[revPBE0] SiH4 (silane) (#217), under biaxial strain of -1.6% in the (111) plane: calculated band gap = 9.1 eV
[DD-r²SCANH] MgCdC2N4 (#166), using the MgZnC2N4 cell parameters: calculated band gap = 5.3 eV
[r²SCAN+D3(BJ)] C4H4N2O3 (P-1): calculated band gap = 2.9 eV
[r²SCAN+D3(BJ)] Nb2Re2S5Te3 (#156): calculated band gap = 0.0 eV